| Compound | Symmetry | Case | Functional | Result | measured |
|---|---|---|---|---|---|
| Zn2InGa3O8 | R-3m, #166 | - | MACE-MPA-0 (machine-learned potential) | lowest Γ-point phonon frequency excluding acoustic modes (imaginary reported as negative) 98.59 cm-1 | - |
| zinc-blende CdTe | F-43m, #216 | +2.4% axial strain in the [001] direction | PBE+D3(BJ) | lowest Γ-point phonon frequency excluding acoustic modes (imaginary reported as negative) 138.7 cm-1 | - |
| HfSSe | P3m1, #156 | +4.5% axial strain in the [0001] direction | PET-OMat-S+D3(BJ) (machine-learned potential) | lowest Γ-point phonon frequency excluding acoustic modes (imaginary reported as negative) 95.01 cm-1 | - |
| Ba2CaSn3O9 | P4/mmm, #123 | - | MACE-MPA-0 (machine-learned potential) | lowest Γ-point phonon frequency excluding acoustic modes (imaginary reported as negative) -126.3 cm-1 | - |
| ThTc2Si2 | I4/mmm, #139 | biaxially strained by -1.6% in the (001) plane | r²SCAN | lowest Γ-point phonon frequency excluding acoustic modes (imaginary reported as negative) 84.30 cm-1 | - |
| 2H-SnS2 | - | biaxially strained by -1% in the (0001) plane | DFT-LDA | lowest Γ-point phonon frequency excluding acoustic modes (imaginary reported as negative) 209.3 cm-1 | - |
| ordered CdTe0.25S0.75 | P-43m, #215 | +0.8% axial strain in the [111] direction | PET-MAD-S 1.6+D3(BJ) (machine-learned potential) | lowest Γ-point phonon frequency excluding acoustic modes (imaginary reported as negative) 43.15 cm-1 | - |
| LiOH | R3m, #160 | -1.5% axial strain in the [0001] direction | GGA-PBEsol | lowest Γ-point phonon frequency excluding acoustic modes (imaginary reported as negative) 376.3 cm-1; average high-frequency dielectric constant 2.633 | - |
| rock-salt ScS | Fm-3m | +1.5% biaxial strain in the (110) plane | BLYP | lowest Γ-point phonon frequency excluding acoustic modes (imaginary reported as negative) 239.2 cm-1 | - |
| Li2TaNbO6 | R-3, #148 | - | PET-OMAD-S (machine-learned potential) | lowest Γ-point phonon frequency excluding acoustic modes (imaginary reported as negative) -96.71 cm-1 | - |
| Cd2ZnTe3 | Imm2 | - | bond-order (force field) | lowest Γ-point phonon frequency excluding acoustic modes (imaginary reported as negative) 61.23 cm-1 | - |
| willemite-II Si3N4 | I-43d, #220 | - | GGA-PBEsol | lowest Γ-point phonon frequency excluding acoustic modes (imaginary reported as negative) 273.0 cm-1; average high-frequency dielectric constant 4.732; long-wavelength index of refraction (isotropic average) 2.175; double refraction (n_e − n_o) 0.000 | Si3N4 (amorphous): refractive index 2.05 (298 K); Si3N4 (phase not stated): electronic permittivity 4 |
| Si-III | - | biaxially strained by -1% in the (001) plane | GGA-PBE | lowest Γ-point phonon frequency excluding acoustic modes (imaginary reported as negative) 150.6 cm-1 | - |
| WMo2 | Fmmm, #69 | biaxially strained by +0.75% in the (001) plane | GGA-PBE | lowest Γ-point phonon frequency excluding acoustic modes (imaginary reported as negative) 128.1 cm-1 | - |
| In2AlP2Sb | I-4m2, #119 | biaxially strained by +1.5% in the (001) plane | DFT-LDA | lowest Γ-point phonon frequency excluding acoustic modes (imaginary reported as negative) 45.55 cm-1 | - |
| NbVN2 | Pmm2, #25 | biaxially strained by +0.8% in the (001) plane | GGA-PBE | lowest Γ-point phonon frequency excluding acoustic modes (imaginary reported as negative) 254.7 cm-1 | - |
| antifluorite Li2Te | - | - | GGA-PBE | lowest Γ-point phonon frequency excluding acoustic modes (imaginary reported as negative) 244.5 cm-1; average high-frequency dielectric constant 5.023; long-wavelength index of refraction (isotropic average) 2.241; double refraction (n_e − n_o) 0.000 | - |
| tetragonal PbTiO3 | P4mm | -1.6% uniaxial strain along [110] | PET-OMat-S+D3(BJ) (machine-learned potential) | lowest Γ-point phonon frequency excluding acoustic modes (imaginary reported as negative) 98.81 cm-1 | - |
| InAlO3 | R3c, #161 | - | SevenNet-0 (machine-learned potential) | lowest Γ-point phonon frequency excluding acoustic modes (imaginary reported as negative) 138.3 cm-1 | - |
| W3MoSe6Te2 | Pm, #6 | - | SevenNet-l3i5+D3(BJ) (machine-learned potential) | lowest Γ-point phonon frequency excluding acoustic modes (imaginary reported as negative) 13.96 cm-1 | - |
| Li2Cu2WS4 | I-42m | - | PET-OMat-S (machine-learned potential) | lowest Γ-point phonon frequency excluding acoustic modes (imaginary reported as negative) 67.43 cm-1 | - |
| InScAl2O6 | Imm2, #44 | - | GGA-PBEsol | lowest Γ-point phonon frequency excluding acoustic modes (imaginary reported as negative) -79.17 cm-1; average high-frequency dielectric constant 4.483; long-wavelength index of refraction (isotropic average) 2.117 | - |
| W2Mo2Se7Te | P3m1, #156 | - | GFN1-xTB (tight binding) | lowest Γ-point phonon frequency excluding acoustic modes (imaginary reported as negative) 14.71 cm-1 | - |
| LaAuAl | P63/mmc | - | SevenNet-l3i5 (machine-learned potential) | lowest Γ-point phonon frequency excluding acoustic modes (imaginary reported as negative) 43.43 cm-1 | - |